Calculated properties

PBEsol predicts that SrPbCuO₃ in #15 (remark: doubtful: the cell and its end members may not have kept one structure) has a formation energy referenced to the Immm phases of Sr₂CuO₃ and Pb₂CuO₃ of -17.18 meV per atom.